DFT results

Crystal & Space group & System & Theory & Result \\
\hline
ZrPtIn₅ & No. 123 & - & r²SCAN+SOC & electronic density of states near the Fermi level (within about 0.4 eV) 0.421 states/eV per atom \\
MnNi₅P & No. 123 & Cu dopant on a Ni site (Cu_Ni) (11-fold site), substituted fraction x = 1/20 & r2SCAN meta-GGA & electronic density of states near the Fermi level (within about 0.4 eV) 0.558 states/eV per atom; spin polarisation in the vicinity of the Fermi level 8.60 %; net spin magnetization integrated over the cell 18.26 μB; largest local spin magnetic moment μ_spin 3.811 μB \\
Hf₄NbC₂N₃ & No. 107 & neutral vacant C site (Va_C) (next to 2 Hf and 4 Nb), 50-atom host supercell & r2SCAN meta-GGA & electronic density of states near the Fermi level (within about 0.4 eV) 0.288 states/eV per atom \\
HfPd₉Bi₂ & No. 123 & neutral native Hf interstitial (Hfᵢ), 24-atom host supercell & HSE06 hybrid DFT & electronic density of states near the Fermi level (within about 0.4 eV) 0.373 states/eV per atom \\
Zr2Mo2C3 & P-1 & B substituting for C (next to 3 Mo and 3 Zr), 1 in 15 & optPBE-vdW & electronic density of states near the Fermi level (within about 0.4 eV) 0.463 states/eV per atom \\
La₂AuIn₈ & No. 123 & Pd dopant on an Au site (Pd_Au), substituted fraction x = 1/4 & HSE06 hybrid DFT & electronic density of states near the Fermi level (within about 0.4 eV) 0.361 states/eV per atom \\
Co₂HfSi₂ & No. 139 & - & HISS & electronic density of states near the Fermi level (within about 0.4 eV) 0.259 states/eV per atom \\
LaAg₂Zn & No. 166 & - & HSE06 hybrid DFT & electronic density of states near the Fermi level (within about 0.4 eV) 0.552 states/eV per atom \\